Computed values

Co3Al2Si in P-3m1, (10-12) surface
functional: r²SCAN
work function Φ: 4.81 eV

PrCoSbH in #129, (101) facet
functional: r²SCAN
work function Φ: 4.19 eV

Pd3Al2 in #139, (105) facet
functional: r²SCAN
work function Φ: 4.81 eV

aluminum diboride in #191, (0001) facet
functional: r²SCAN
work function Φ: 4.85 eV

Hf5Ga2C3 in #166, (01-12) facet
functional: r²SCAN
work function Φ: 3.69 eV

ZrReSi in #189, (10-10) facet
functional: r²SCAN
work function Φ: 3.99 eV

ZrTi2 in #191, (11-21) facet
functional: LDA
work function Φ: 3.73 eV

TlCu4Se3 in #123, (102) facet
functional: r²SCAN
work function Φ: 4.88 eV